First-principles data

formula	space group	system	theory	cell volume per atom [A^3/atom]
CoAgAl6	P-6m2	-	GGA-PBEsol	15.8
InGaNSb	P3m1	-	MACE-MPA-0 (machine-learned potential)	22.4
Zn2SnSiO6	P2_1/c	-	GGA-PBEsol	9.6
Cr4AlSnC2	P-6m2	+1.2% biaxial strain in the (0001) plane	PET-OMat-S (machine-learned potential)	12.2
Ga4NPAs2	R3m	-	GGA-PBEsol	19.1
WMo2VS8	Pmm2	+1.5% biaxial strain in the (001) plane	GFN1-xTB (tight binding)	17.2
Sc6TiTe2	P-62m	-	DFT-LDA	21.6
Zr3P2S3	P-62m	-1.5% uniaxial strain along [0001]	PET-OMAD-S (machine-learned potential)	18.9